Simulation summary

1. cubic spinel Ge₃N₄: optB86b-vdW (remark: doubtful: it includes the strain energy of another functional's geometry) energy relative to the I-43d structure -20.27 meV/atom
2. γ-Si3N4 (Fd-3m): DFT (LDA) (remark: doubtful: it includes the strain energy of another functional's geometry) energy relative to the I-43d structure -12.03 meV/atom